r²SCAN run on La3Co4Ga2 [C2/m] finished: bulk modulus B_0 = 74 GPa
r²SCAN run on Sc₂C [Fd3̄m] finished: bulk modulus B_0 = 89 GPa
r²SCAN run on SrVH₂O [I4/mcm] finished: bulk modulus B_0 = 98 GPa
r²SCAN run on Rb4CaCd3F12 [Im-3m] finished: bulk modulus B_0 = 63 GPa
r²SCAN run on Sc₅Ru₄Sn [P4/mmm] finished: bulk modulus B_0 = 127 GPa
r²SCAN+rVV10 run on C₃₀H₂₀Co₂N₆O₈ [P1̄] finished: bulk modulus B_0 = 18 GPa
r²SCAN+U run on ZrV₂F₈ [C2/m] finished: bulk modulus B_0 = 68 GPa
r²SCAN run on PuNi4 [C2/m] finished: bulk modulus B_0 = 153 GPa
r²SCAN+rVV10 run on Bi₂OS₂ [C2/m] finished: bulk modulus B_0 = 32 GPa
r²SCAN+U run on Cs₂KMnF₆ [I4/mmm] finished: bulk modulus B_0 = 39 GPa
r²SCAN run on SrSiN₂ [P2₁/c] finished: bulk modulus B_0 = 110 GPa
r²SCAN run on Ta₄CoAl [P4/mcc] finished: bulk modulus B_0 = 202 GPa